Formula  Space group  Case  Functional  Remark  Result
MgMnAu14  P4/mmm  neutral gold monovacancy (site 2 of 5), 32-atom cell  r2SCAN  -  DOS within ~0.4 eV of E_F 0.311 states/eV per atom; near-E_F spin polarization -8.11 %; total magnetic moment per cell 9.378 μ_B; maximum site-projected spin moment 4.483 μ_B
Ca5MgZn2  Fmmm  neutral Zn-on-Mg antisite, 32-atom cell  SG4  -  DOS within ~0.4 eV of E_F 0.962 states/eV per atom
Ta2W5  R-3m  -  r2SCAN+SOC  -  DOS within ~0.4 eV of E_F 0.393 states/eV per atom
Cd2Hg2Zn3Te7  Cm  neutral cadmium monovacancy (site 1 of 2), 42-atom cell, from the pure elements  r2SCAN  -  energy of formation 2.40 eV
FrNa2P  Pmmn  carbon-for-phosphorus substitution, 1 in 8  PBEsol  -  calculated electronic gap between occupied and empty levels 0.000 eV
YCuO3(100) surface  Pnma  12.4 Å film  HSE06  -  surface energy γ 1.02 J/m^2
Hf2Nb2Ti3C7  R-3m  boron-for-carbon substitution (next to 3 Hf and 3 Nb), 14.3% B  optB88-vdW  -  DOS within ~0.4 eV of E_F 0.236 states/eV per atom
VTa3NbC5  R3m  -  optB88-vdW  -  DOS within ~0.4 eV of E_F 0.393 states/eV per atom
VNi6Si  P4/mmm  -  vdW-DF3-opt1  -  DOS within ~0.4 eV of E_F 0.850 states/eV per atom
Ti2Pt2InSb  I-42d  -  HSE06  -  lattice parameter a 6.154 angstrom; lattice constant c 12.38 angstrom; ρ 10.24 g/cm3; average distance from each atom to its closest neighbor 2.658 angstrom; mean In–neighbor distance (10 nearest neighbors) 2.917 angstrom
TiNb(110) surface  I4/mmm  14.7 Å film  PBEsol  -  surface energy γ 2.13 J/m^2
As2Te2S  C2/m  -  TPSSh  doubtful: it includes the strain energy of another functional's geometry  excess enthalpy over a mechanical mixture of C2/m As2Te3 and C2/m As2S3 49.34 meV per atom